Task: estimate the transition-state theory on rev-vdW-DF2//r²SCAN+rVV10 result for the reaction O-H* + EtI → O-C2H5* + HI (EtI = iodoethane) on a-SiO2 (4.1 OH/nm²) (1.45 nm² cell, gas at 10 Pa) (remark: not checked against measurements; one patch of a glass that a learned potential made; the slab has a lower form).
Answer: Arrhenius activation energy for desorption of the gaseous product at 250 °C 0.43 eV and 250 °C desorption rate constant of the gaseous product, as log10(k/s⁻¹) 11.2

Task: estimate the transition-state theory on rev-vdW-DF2//r²SCAN+rVV10 result for the reaction NH2* + BuSH → SBu* + NH3 (BuSH = butanethiol) on amorphous Si3N4 with 4.3 NH2 and 4.3 NH per nm² (1.16 nm² cell, gas at 10 Pa) (remark: not checked against measurements; its edge-sharing tetrahedra may be unusually reactive; one patch of a glass that a learned potential made; the slab has a lower form).
Answer: Arrhenius activation energy for desorption of the gaseous product at 250 °C 0.40 eV and 250 °C desorption rate constant of the gaseous product, as log10(k/s⁻¹) 11.0